DFT results

compound  space group  case  experiment  theory  remark  formation energy from the elements [eV atom⁻¹]
SnTi2BaS6  P4/mmm, no. 123  -  -  DFT-PBE  -  -1.13
Zr2Fe2AsI  R3m  -  -  DFT-PBE  -  -0.32
Sc5In3N8  Pmm2  -  -  PET-OMat-S (machine-learned potential)  -  -1.10
Al3B5N8  P3m1, no. 156  -  -  PBE+D3(BJ)  -  -0.53
SnSi2O6  C222, no. 21  -  -  RPBE+D3  doubtful: it includes the strain energy of another functional's geometry  -2.11
Ni4SiGe3  Pm  -  -  DFT (LDA)  -  -0.44
Al2CuAgSe4  I-4, no. 82  -  -  PBE+D3(BJ)  doubtful: it includes the strain energy of another functional's geometry  -0.55
TiMoTe4  P-6m2  -  -  rev-vdW-DF2  -  -0.42
Hg6SSe5  Cm, no. 8  -  -  optB88-vdW  -  -0.26
ordered Ga0.25Sc0.75N  P-43m, no. 215  -  -  PET-OMAD-S (machine-learned potential)  -  -1.40
ordered Ga0.75Al0.25Bi  R3m, no. 160  -  -  PET-OMAD-S (machine-learned potential)  -  0.07
HgLi2I4  I-4, no. 82  -  -  DFT-PBE  -  -0.97
K2BiNbO6  Fm-3m  -  -  DFT-PBEsol  -  -1.90
Cu2FCl  P4/mmm  -  -  DFT (LDA)  -  -0.65
SnIn2Cd3O8  Cm, no. 8  -  -  DFT-PBE  doubtful: it includes the strain energy of another functional's geometry  -1.28
ordered In0.5Ga0.5As0.5P0.5  Pmm2, no. 25  -  -  DFT-PBE  doubtful: it includes the strain energy of another functional's geometry  -0.28
ScTi2La3O9  P4/mmm, no. 123  -  -  DFT-r2SCAN  doubtful: it includes the strain energy of another functional's geometry  -3.53
B2NP  P-4m2  -  -  DFT-PBEsol  -  -0.52
ordered W0.2Mo0.8  I4/mmm, no. 139  -  -  DFT (LDA)  doubtful: it includes the strain energy of another functional's geometry  0.39
Cr3Mn3Zn2C2  P4mm  -  -  DFT-PBE  -  0.04
Mg3Ca2Si  R-3m, no. 166  -  -  DFT-PBE  -  -0.15
CrB  Pnma  -  CrB (orthorhombic, Cmcm): formation enthalpy = -75.4 kJ/mol  DFT-PBEsol  -  -0.54
KNaFe4As4  Cmmm  spins ferromagnetic  -  DFT-PBE  -  -0.26
LaSrAlTiO6  F-43m  -  -  DFT-PBEsol  -  -3.36
NbCu3Te2S2  Cmm2, no. 35  -  -  DFT-PBEsol  -  -0.44
Pb2GaSbO6  P4/mmm  -  -  DFT-PBE  -  -1.34
In2PSb  P-4m2  -  -  DFT-r2SCAN  -  -0.26
InLiCs2I6  P4/mmm, no. 123  -  -  DFT-PBEsol  -  -1.21
NbW2TiSi4  Pmm2, no. 25  -  -  MS2  doubtful: it includes the strain energy of another functional's geometry  -0.13
NiFe2VP2  Pmc21, no. 26  -  -  DFT-PBE  -  -0.42
Ni12Ca2As7  P-6, no. 174  -  -  DFT-PBE  -  -0.47
Rh2YGe2  I4/mmm, no. 139  -  -  DFT-PBEsol  -  -0.93